{"formula": "Sr4Al2Ge2BiAs", "sg": "Pm", "xc": "WC", "remark": "doubtful: the cell and its end members may not have kept one structure", "energy of mixing ΔE_mix (reference states: Sr2AlGeAs and Sr2AlGeBi, both in space group P21/m) [meV atom⁻¹]": 70.31}